First-principles data

Compound & Space group & Case & Theory & Remark & Result \\
\hline
InGaZnO$_{4}$ (IGZO) & P2/m & N$_{O}$–Si$_{Ga}$, Ga and Zn ordered in rows, charge 0, on the O site with 2 Ga at 1.90 Å and 2 Zn at 1.99 to 2.34 Å, atom: O with 1 Si at 1.66 Å and 2 Zn at 2.03 to 2.05 Å, 1.7 Å from the defect & PBEsol ΔSCF on r2SCAN geometries & such values missed their lab check & O 1s core-level shift relative to the same site in the perfect crystal 0.40 eV; O 1s XPS chemical shift vs. the mean of all oxygen sites in the defect-free crystal 0.49 eV \\
reaction Ni(cyclo[C(CHCH3)CHCHCHCH])(EtCp)* → Ni(EtCp)* + cyclo[C(CHCH3)CHCHCHCH]* on Si-terminated NiSi2(111) & - & - & harmonic transition-state theory on rev-vdW-DF2 & this method missed its lab check on barriers & log₁₀ of the forward rate constant k$_{f}$ (s⁻¹) at 200 °C 11.0; log₁₀ of the forward rate constant k$_{f}$ (s⁻¹) at 300 °C 11.3; log₁₀ of the forward rate constant k$_{f}$ (s⁻¹) at 400 °C 11.5; log10 of the site-normalized backward rate constant in s⁻¹ at unit coverages, 300 °C -5.1 \\